DFT results

Formula & Symmetry & Method & Result \\
\hline
CrV2SbO8 & C2/m & HSE06 hybrid DFT & calculated minimum direct band gap 2.40 eV; calculated density 5.48 g cm⁻³ \\
Li2BeS2 & Fdd2 & r²SCANh & calculated minimum direct band gap 4.34 eV; calculated density 1.90 g cm⁻³ \\
Be2HfS4 & P-3m1 & HSE06 hybrid DFT & calculated minimum direct band gap 2.83 eV \\
TlAtF6 & R-3 & HSE06 hybrid DFT & calculated minimum direct band gap 5.65 eV \\